Computed values

When the (20-21) surface of Ta4SiC2 (P63/mmc) is calculated with r2SCAN, the surface energy γ is 2.58 J m-2.

We ran r²SCAN+rVV10 on SrInBi (Pnma) and found that its incompressibility is 31 GPa.

We ran an optimally tuned hybrid (PBE-based) on La₂Bi₄O₉ (C2) and found that its optimally tuned short-range exact-exchange fraction is 14.0 % and its second central moment of the Wannier function used in the tuning procedure is 1.94 Å².

When a Ba₂SmInSe₅(100) slab (Cmc2₁) (against: water) is calculated with band alignment in G0W0 (on r²SCAN's bands) (remark: 4f levels left out), the ionization energy (G0W0) is 5.97 eV, the G0W0 electron affinity is 3.54 eV, the G₀W₀ band-edge margin for HER at pH 7 is 0.48 eV, the depth of the G₀W₀ valence band maximum below the water oxidation level at pH 7 is 0.72 eV and the G0W0 min(HER margin, OER margin) at pH = 7 is 0.48 eV.

We ran r²SCAN+rVV10 on Na₂HgSiTe₄ (I4̄2m) and found that its density ρ is 5.56 g/cm^3, its E_compound − E_competing phases is 28 meV atom⁻¹ and its cohesion energy is 2.73 eV atom⁻¹.

We ran r2SCAN on a calcium ferrite-type SrSc₂O₄(001) slab and found that its IP is 5.40 eV.

Measurements on AlSb (F-43m) find a band gap of 1.65 eV (300 K). When AlSb is calculated with G0W0 with spin-orbit coupling, the calculated band gap Eg is 1.82 eV.

We ran r2SCAN on CaPdIn (P6̄2m) and found that its shear modulus is 22 GPa and its tensile modulus is 60 GPa.

When Si2Te (Cmcm) is calculated with r2SCAN, the density ρ is 3.81 g/cm^3, the E_compound − E_competing phases is 64 meV atom⁻¹ and the cohesion energy is 3.88 eV atom⁻¹.

Experimentally, PbTe (Fm-3m) has a bulk modulus of 41.3 GPa (cubic, from elastic constants). When rock-salt PbTe (Fm-3m) is calculated with r2SCAN, the incompressibility is 42 GPa.

We ran HSE06 on Sr₇V₄Te₁₂O₄₁ (P1̄) and found that its calculated direct gap Eg^dir is 3.99 eV.

When germanium on the gallium site in InGa₂N₃ (Cmc2₁) is calculated with a hydrogen-like model (on r²SCAN's band mass) (remark: a hydrogen-like estimate), the EC − ED is 0.02 eV and the distance of the deepest charge transition level from the closer band edge is 0.02 eV.

When Sb₂TeI (R3̄m) is calculated with HSE06, the calculated direct gap Eg^dir is 0.50 eV.

In experiments on Ni2Si (Pnma), the work function is 4.9 eV. When a θ-Ni₂Si(101̄2) slab (P6₃/mmc) (spin-unpolarized) is calculated with r2SCAN, the electron work function is 4.97 eV.

When the (120) surface of Ba2AlGe2 (Ibam) is calculated with r2SCAN, the surface energy γ is 0.48 J m-2.

We ran band alignment (HSE06, as a correction to r²SCAN) on a Pr₃Re₂O₉(102̄) slab (P1̄) (remark: 4f levels left out) and found that its HSE06 conduction band offset relative to GaN is -0.94 eV, its HSE06 VBO for holes coming from GaN is -1.04 eV and its limiting energy barrier from GaN at the lowest-energy facet with the HSE06 hybrid functional is -1.04 eV.

When Ti₂In₂N (P3̄m1) is calculated with r²SCAN+rVV10, the ΔHf is -0.88 eV atom⁻¹.

When ZnAlAsS (R3m) is calculated with HSE06, the calculated band gap Eg is 2.22 eV.

We ran r²SCAN+rVV10 on an AgCdInS₃(103) slab (I4̄2d) and found that its surface energy γ is 0.63 J m-2.

We ran r2SCAN on ThCr2Si2-type SmIr₂Si₂ and found that its transport spin polarization (negative if minority spins dominate) is 0.00 %, its ħω_p (minimum over directions) is 3.84 eV, its intraband plasma frequency maximised over crystal directions is 5.50 eV, its product of bulk resistivity and electron mean free path is 16.4 10⁻¹⁶ Ω m², its best-axis ρλ product is 11.8 10⁻¹⁶ Ω m² and its resistivity–mean free path product along the least favorable axis is 20.4 10⁻¹⁶ Ω m².

We ran r2SCAN on K₃BN₂ (P2₁/c) and found that its incompressibility is 34 GPa.

We ran r2SCAN on YFe₅B₂ (Immm) and found that its density ρ is 6.87 g/cm^3, its E_compound − E_competing phases is 27 meV atom⁻¹, its cohesion energy is 5.19 eV atom⁻¹ and its N(EF) is 0.37 per eV per atom.

When RbKMn2Ga4(PO4)6·4H2O (C2) is calculated with r²SCAN+U (remark: the magnetic order is undecided), the maximum local magnetic moment is 4.19 μB, the spontaneous magnetization is 0.20 T and the energetic preference for ferromagnetism over the lowest-lying alternative ordering is 0.0 meV per magnetic atom.

When Sr₂₄W₇MoO₄₈ (P1̄) is calculated with r²SCANh, the calculated band gap Eg is 3.87 eV.